Computed values

Formula & System & Method & Result \\
\hline
α-germanium monoselenide & (100) surface, Ge termination above Se & r2SCAN+rVV10 & E$_{cleav}$ 31.2 meV/Å²; directionally averaged tensile surface stress 0.0 N/m \\
wurtzite-stannite MgCu$_{2}$SiS$_{4}$ & - & r2SCAN with HSE06 band edges & Fermi-level limit for hole doping measured upward from the top of the valence band 0.21 eV; n-type pinning energy below the conduction band minimum 1.93 eV \\